Simulation summary

crystal  system  functional  remark  high-frequency dielectric constant perpendicular to the c axis  ε∞ parallel to c
Ca and Hf co-doped wurtzite AlN (16.7% and 16.7% of cation sites, respectively)  (0001)-oriented film at -2% biaxial strain, single Al32Ca8Hf8N48 special quasirandom structure  DFT-PBEsol  the same calculation in r2SCAN+rVV10 missed its lab check  5.42  5.62
wz-ZnO with La and compensating vacancies on 12.5% and 6.25% of the cation lattice sites, respectively  fully relaxed Zn39La6O48 supercell, one special quasi-random structure  DFT-PBEsol  the same calculation in r2SCAN+rVV10 missed its lab check  4.71  4.80